Simulation summary

Ti2NiO5 (#63); r2SCAN; harmonic mean of the directional hole effective masses: 1.552 m_0; maximum spin magnetic moment on a single atom: 1.653 Bohr magnetons
Rh3Fe5 (#229); LDA; volume: 12 A^3/atom
CuMoO4-III (P-1), F substituting for O (next to 1 Cu and 1 Mo), 1 in 16; r2SCAN0 (remark: not the ground state; doubtful: the moment doesn't fit the electron count, so bands are partly filled on this k-mesh); calculated widest band gap in the vicinity of the Fermi level: 2.664 eV; calculated gap between the highest occupied and lowest unoccupied levels: 0.000 eV; total spin magnetic moment of the cell: 2 Bohr magnetons; maximum spin magnetic moment on a single atom: 0.782 Bohr magnetons
UNCl (P4/nmm), (100) surface, 3.8 Å film; r2SCAN; calculated energy gap: 0.6 eV
Zr2Co3Al (P63/mmc), (10-10) surface, 13.1 Å film; HSE06 (remark: doubtful: it includes the strain energy of another functional's geometry); surface energy per unit area: 2.4 J/m^2
In3Se4 (#166), sheet, 2 layers; HSE06+D3(BJ) (remark: doubtful); work function φ: 5.0 eV
TiSiNbGe3 (#5), (100) slab, 4.3 Å film; rev-vdW-DF2; work function φ: 4.5 eV
TaMoSi (Ima2), (010) surface, 12.0 Å film; PBEsol; average DOS within approximately ±0.2 eV of the Fermi level: 0.812 states/eV per atom
MnIrCoAl (F-43m), neutral Ir vacancy, 32-atom cell, from the pure elements; PBEsol; E_f: 2.0 eV
Ba3In2Ge2 (Immm), (100) surface, 4.5 Å film; WC (remark: doubtful); average DOS within approximately ±0.2 eV of the Fermi level: 0.982 states/eV per atom
ordered In0.4Al0.6P0.4Sb0.6 (#8), neutral oxygen at an interstitial site, 30-atom cell; HSE12; calculated widest band gap in the vicinity of the Fermi level: 0.752 eV; calculated gap between the highest occupied and lowest unoccupied levels: 0.752 eV
Rh7Sc4Ge6 (#229), hafnium at the scandium position, 1 in 8; PBEsol; average DOS within approximately ±0.4 eV of the Fermi level: 0.424 states/eV per atom